| crystal | functional | work of separation [J/m²] | shortest distance across [Å] | contact potential [eV] |
|---|---|---|---|---|
| cubic NbIr3(111)/cubic ZrRh3(111) interface | r²SCAN+rVV10 | 5.90 | 2.68 | 0.805 |